{"formula": "1T-HfSe2", "sg": "P-3m1, trigonal", "case": "-1% biaxial strain in the (0001) plane", "xc": "LDA", "lowest optical-branch frequency at the BZ center (negative for an imaginary mode) [1/cm]": 99.61}
{"formula": "Hf2Ni", "sg": "Fm-3m, cubic", "xc": "MACE-MPA-0 (machine-learned potential)", "lowest optical-branch frequency at the BZ center (negative for an imaginary mode) [1/cm]": 81.04}
{"formula": "HfZrGe2O8", "sg": "I-4m2", "xc": "GGA-PBE", "lowest optical-branch frequency at the BZ center (negative for an imaginary mode) [1/cm]": 112.3}
{"formula": "YGaLa2O6", "sg": "R-3, rhombohedral", "xc": "GGA-PBE", "lowest optical-branch frequency at the BZ center (negative for an imaginary mode) [1/cm]": 88.02}